Simulation summary

According to r2SCAN, orthorhombic MnNi6Rh5 (space group Immm) has a Mn atomic magnetic moment μ(Mn) of 3.74 μ_B.